Simulation summary

Within HSE06 on r²SCAN geometries, an In atom (bonded to 4 O; to 5 O without the defect; 2.29 Å from the defect) at an O vacancy (charge +2; the missing O was bonded to 3 In; nearest metals In at 2.2 Å, In at 2.3 Å, In at 2.4 Å, Zn at 2.8 Å and Ga at 3.4 Å) in amorphous InGaZnO4 (cooled at 3 K/ps) (remark: such values missed their lab check, which had only other elements; a learned potential made the glass; includes a lasting rearrangement of the glass; the sign means little, as η is near 1) is found to have a quadrupole coupling C_Q of ¹¹⁵In of 203 MHz.